When F₈H₂IrK₂ [P2₁/c] is calculated with r2SCAN, the quadrupole coupling size (Ir) is 624 MHz and the highest NQR line (Ir) is 312 MHz. We ran r2SCAN on Rb2NpIr3O12 [R-3m] and found that its quadrupole coupling size (Ir) is 579 MHz and its highest NQR line (Ir) is 308 MHz. We ran r2SCAN on Zr2RuAu [P4/mmm] and found that its quadrupole coupling size (Ru) is 12.5 MHz, its highest NQR line (Ru) is 3.75 MHz, its field gradient Vzz (Au) is -2.05 ×10²¹ V/m², its field gradient's asymmetry (Au) is 0.00, its quadrupole coupling size (Au) is 27.2 MHz and its highest NQR line (Au) is 13.6 MHz. When Au₂Ga₅Sr [Immm] is calculated with r2SCAN, the quadrupole coupling size (Au) is 112 MHz and the highest NQR line (Au) is 56.9 MHz. When Rb3K2AuSb2 [R-3m] is calculated with r²SCAN+rVV10, the quadrupole coupling size (Au) is 688 MHz and the highest NQR line (Au) is 344 MHz. We ran r²SCAN+rVV10 on Ba₂IrN [I4̄2d] and found that its quadrupole coupling size (Ir) is 1119 MHz and its highest NQR line (Ir) is 560 MHz. We ran r2SCAN on Ir₂LaMg₅ [Immm] and found that its quadrupole coupling size (Ir) is 217 MHz and its highest NQR line (Ir) is 109 MHz. When MgIrGe [P-62m] is calculated with r2SCAN, the quadrupole coupling size (Ir) is 409 MHz and the highest NQR line (Ir) is 204 MHz. We ran r2SCAN on IrSn₈Sr₂ [P4/mmm] and found that its quadrupole coupling size (Ir) is 55.3 MHz and its highest NQR line (Ir) is 27.6 MHz. We ran r2SCAN on AuMgPd₃ [C2/c] and found that its quadrupole coupling size (Au) is 119 MHz and its highest NQR line (Au) is 62.4 MHz. We ran r2SCAN on AlCuY₂ [Amm2] and found that its quadrupole coupling size (Al) is 10.0 MHz and its highest NQR line (Al) is 3.01 MHz. When K2NpIr3O12 [R-3m] is calculated with r2SCAN, the quadrupole coupling size (Ir) is 600 MHz and the highest NQR line (Ir) is 314 MHz.